Computed values

V7Sn (I4/mmm), (100) surface, t_film = 10.6 Å | DFT (LDA) | work function 4.90 eV
Hf6RuIn2 (P-62m), Ag substituting for In (Ag(In)), site fraction 1/6 | DFT (r2SCAN) | lattice constant a 8.107 Å | lattice constant c 3.334 Å | mean distance from the doped site to its 11 nearest neighbours 3.074 Å | change in volume per atom -0.570 %
MgLa3AlS7 (P63), Cl substituting for S (Cl(S)) (site 3 of 3), site fraction 1/14 | DD-r2SCANH | calculated gap between filled and empty levels 0.000 eV
CaAu3Sn3 (P21/m) | vdW-DF2 | density of states within about 0.4 eV of the Fermi level 0.421 states/eV per atom
Co3PdNi (R3m), (11-20) surface, t_film = 8.9 Å | DFT (PBEsol) | mean distance to the nearest neighbour 2.381 Å | distance between the film's outermost nuclei 8.155 Å | shortest distance between two atoms 2.295 Å
ScAuSnS2Se (Cmcm), (010) surface, t_film = 7.0 Å | r2SCAN+SOC | electron affinity 3.70 eV
MgHfTi2C (P4/mmm), neutral Ti-site vacancy (V(Ti)), 30-atom simulation cell, with respect to the elemental phases | DFT (r2SCAN) | formation energy 3.52 eV
VCoSi (P-62m) | DFT (LDA) | density of states within about 0.4 eV of the Fermi level 1.119 states/eV per atom | largest spin moment on one atom 0.000 μB